Calculated properties

1T-TiSe2 (space group P-3m1), neutral Ti vacancy, 27-atom cell / PBE+D3(BJ) / density of states within about 0.4 eV of the Fermi level: 0.427 states/eV per atom
ordered Sn<sub>0.5</sub>Ge<sub>0.5</sub>O<sub>2</sub>(010) surface (space group Cmmm), 13.1 Å thick film / DFT-PBEsol / surface energy: 1.12 J/m2